At the PBE level, Mg2GeSiN4 [Pc, #7] (-0.75% uniaxial deformation along [010]) shows an electron effective mass of 0.30 m_e. According to LDA, Mg6S5Se [P3m1, #156] (biaxially strained by +1% in the (10-10) plane) has an electron effective mass of 0.22 m_e. At the WC level, zinc-blende aluminum phosphide [F-43m, #216] shows an electron effective mass of 0.32 m_e. According to PBE, low quartz (silica) (+2% uniaxial deformation along [0001]) has an electron effective mass of 0.51 m_e. Experimentally, SiO2 (amorphous) has an electron mass of 0.5 m_e (film, tunnelling effective mass, thermally grown thin oxide, Fowler-Nordheim tunnelling).